Simulation summary

Crystal & Symmetry & Case & Functional & Remark & Result & experiment \\
\hline
cubic SrHfO3 & Pm-3m & - & DFT-PBEsol & - & G_VRH 105.7 GPa; E_VRH 264.2 GPa; single-crystal elastic constant C11 375.5 GPa; single-crystal elastic constant C12 76.35 GPa; single-crystal elastic constant C44 83.50 GPa & SrHfO3 (orthorhombic perovskite, Pnma): shear modulus = 87.9 GPa (ceramic, 298 K, 91% dense, ultrasonic pulse-echo); SrHfO3 (perovskite, Pnma): Young's modulus = 194 GPa \\
Gd2Tl2SbBi3 & #191 & - & PBE+U & - & largest on-site spin moment 6.950 Bohr magnetons & - \\
lanthanum iron aluminum oxide (La2FeAlO6) & #123 & - & WC & - & near-Fermi-level density of states (DOS, window half-width ≈ 0.2 eV) 0.334 states/eV per atom; spin polarization near EF -38.49 %; largest on-site spin moment 3.299 Bohr magnetons & - \\
In3As2Sb & #8 & Cm ordering, 44% unlike pairs & DFT-PBEsol & - & atomic volume 30.3 Å³ per atom & - \\
Sb2RuFeO6 & #12 & at 5 GPa & DFT-PBEsol & - & near-Fermi-level density of states (DOS, window half-width ≈ 0.2 eV) 0.715 states/eV per atom; spin polarization near EF -29.90 % & - \\
lanthanum scandium oxide (LaScO3) & #156 & - & DFT-PBEsol & without LO-TO splitting & top zone-centre optical mode 576 cm⁻¹ & - \\
nitratine (NaNO3) & R-3c & - & PBE+D3(BJ) & - & computed Eg 3.01 eV & - \\
eta-Cu2In & - & at 5 GPa & DFT (LDA) & - & near-Fermi-level density of states (DOS, window half-width ≈ 0.2 eV) 0.187 states/eV per atom & - \\